Simulation summary

According to B3LYP-D4/C-PCM, the fourth transition state in the aqueous cleavage of the Si-N bond of Si(NH2)F2-N(SiH3)2 (a cluster model of silicon nitride) by H3PO4 with H3O⁺ (3 further explicit waters, etchant at 1 mol/L, its parts already together, associative path; at this point: H transfer) has a length of the Si–N bond to the leaving group of 1.949 Å and an imaginary-mode frequency νi (magnitude) of 480 1/cm.

At the B3LYP-D4/C-PCM level, the seventh transition state in the aqueous cleavage of the Si-N bond of SiF3-NHSi(OH)3 (a cluster model of silicon nitride) by water (helped by H3PO4) (3 further explicit waters, etchant at 1 mol/L, associative path; at this point: Si-N breaks) shows a length of the Si–N bond to the leaving group of 2.594 Å and an imaginary-mode frequency νi (magnitude) of 57 1/cm.

According to ωB97X-D3(BJ), the gas-phase protolysis SiH(N(CH3)2)3 + PH3 → CH3N(CH3)SiH(PH2)N(CH3)CH3 + HN(CH3)2 has a r(Si–N) of the reacting bond in the first reactant of 1.72 Å, a Mayer bond order of the first reactant's reacting silicon–nitrogen bond of 1.14, a Si Hirshfeld charge (first reactant) of 0.41 e, a r(H-P) for the reacting bond of reactant 2 of 1.42 Å and a Mayer bond order in reactant 2 of the H–P bond involved in the reaction of 0.98.

At the B3LYP-D4/C-PCM level, the fourth intermediate in the aqueous cleavage of the Si-N bond of Si(NH2)2F-N(SiH3)2 (a cluster model of silicon nitride) by water (helped by NH3) (3 further explicit waters, etchant at 1 mol/L, associative path; at this point: adduct) shows a length of the Si–N bond to the leaving group of 1.746 Å, a silicon–oxygen distance in the new bond of 1.631 Å and an angle between the newly bound group and the leaving group at the reaction center of 118 degrees.

According to B3LYP-D4/C-PCM, the third transition state in the aqueous cleavage of the Si-N bond of Si(NHSiH3)2(NH2)-NHSiH3 (a cluster model of silicon nitride) by F⁻ with NH4⁺ (3 further explicit waters, etchant at 1 mol/L, its parts already together, associative path; at this point: H transfer) has a length of the Si–N bond to the leaving group of 1.918 Å and an imaginary-mode frequency νi (magnitude) of 1118 1/cm.

At the B3LYP-D4/C-PCM level, the second activated complex formed as HF breaks the Si–N bond of SiF3–N(SiH3)2 (a cluster mimicking silicon nitride) in aqueous medium (1 further explicit water, etchant at 1 mol/L, associative path; at this point: H transfer) shows a length of the Si–N bond to the leaving group of 1.756 Å and an imaginary-mode frequency νi (magnitude) of 176 1/cm.

According to B3LYP-D4/C-PCM, the third transition state in the aqueous cleavage of the Si-N bond of SiF3-NHSiF3 (a cluster model of silicon nitride) by OH⁻ (3 further explicit waters, etchant at 1 mol/L, associative path; at this point: Si-N breaks and 2 H transfers) has a length of the Si–N bond to the leaving group of 1.959 Å and an imaginary-mode frequency νi (magnitude) of 378 1/cm.

At the B3LYP-D4/C-PCM level, the fourth transition state in the aqueous cleavage of the Si-N bond of Si(NHSiH3)2F-NHSiH3 (a cluster model of silicon nitride) by water (helped by acetic acid) (3 further explicit waters, etchant at 1 mol/L, associative path; at this point: Si-N breaks) shows a length of the Si–N bond to the leaving group of 2.732 Å and an imaginary-mode frequency νi (magnitude) of 58 1/cm.

At the B3LYP-D4/C-PCM level, the first transition state in the aqueous cleavage of the Si-N bond of SiF3-NHSiF3 (a cluster model of silicon nitride) by HF2⁻ (3 further explicit waters, etchant at 1 mol/L, associative path; at this point: Si-O forms) shows a length of the Si–N bond to the leaving group of 1.678 Å, an imaginary-mode frequency νi (magnitude) of 56 1/cm, an internuclear distance of the nascent Si–O bond of 3.169 Å and an angle between the incoming and leaving groups at the reaction center of 77 degrees.

At the B3LYP-D4/C-PCM level, intermediate 2 of the Si(OH)3-N(CH3)SiH3 + OH⁻ reaction in water (Si–N scission, cluster model of SiCN) (3 further explicit waters, etchant at 1 mol/L, associative path; at this point: adduct) shows a length of the Si–N bond to the leaving group of 2.105 Å.

At the B3LYP-D4/C-PCM level, the first intermediate in the aqueous cleavage of the Si-N bond of Si(NH2)(OH)2-NHSiH3 (a cluster model of silicon nitride) by F⁻ with NH4⁺ (3 further explicit waters, etchant at 1 mol/L, its parts already together, associative path; at this point: adduct) shows a length of the Si–N bond to the leaving group of 1.745 Å, a silicon–fluorine distance in the new bond of 1.776 Å and an angle between the newly bound group and the leaving group at the reaction center of 88 degrees.

At the B3LYP-D4/C-PCM level, the third transition state in the aqueous cleavage of the Si-N bond of Si(NH2)F2-N(SiH3)2 (a cluster model of silicon nitride) by H2F3⁻ (3 further explicit waters, etchant at 1 mol/L, associative path; at this point: Si-F forms and H transfer) shows a length of the Si–N bond to the leaving group of 1.739 Å, an imaginary-mode frequency νi (magnitude) of 48 1/cm, an internuclear distance of the nascent Si–F bond of 2.740 Å and an angle between the incoming and leaving groups at the reaction center of 175 degrees.

According to B3LYP-D4/C-PCM, TS-1 of the aqueous hydrolytic cleavage of the Si–N bond of Si(NH2)3–NH2 (cluster representing Si3N4) by water (no further explicit waters, etchant at 1 mol/L, associative path; at this point: Si-O forms and H transfer) has a length of the Si–N bond to the leaving group of 1.864 Å, an imaginary-mode frequency νi (magnitude) of 212 1/cm, an internuclear distance of the nascent Si–O bond of 2.479 Å and an angle between the incoming and leaving groups at the reaction center of 71 degrees.

According to B3LYP-D4/C-PCM, the second intermediate of Si–N bond scission in SiF3–NHCH3 (SiCN cluster model) by aqueous HF together with H3O⁺ (3 further explicit waters, etchant at 1 mol/L, its parts already together, associative path; at this point: adduct) has a length of the Si–N bond to the leaving group of 1.938 Å, a silicon–oxygen distance in the new bond of 1.894 Å and an angle between the newly bound group and the leaving group at the reaction center of 87 degrees.

According to B3LYP-D4/C-PCM, the fifth transition state in the aqueous cleavage of the Si-N bond of Si(NH2)F2-NHSiH3 (a cluster model of silicon nitride) by F⁻ with NH4⁺ (3 further explicit waters, etchant at 1 mol/L, its parts already together, associative path; at this point: Si-N breaks) has a length of the Si–N bond to the leaving group of 2.972 Å and an imaginary-mode frequency νi (magnitude) of 74 1/cm.

At the B3LYP-D4/C-PCM level, the third intermediate in the aqueous cleavage of the Si-N bond of Si(OSiH3)2(NH2)-NHSiH3 (a cluster model of silicon oxynitride) by two HF (3 further explicit waters, etchant at 1 mol/L, its parts already together, associative path; at this point: adduct) shows a length of the Si–N bond to the leaving group of 1.950 Å.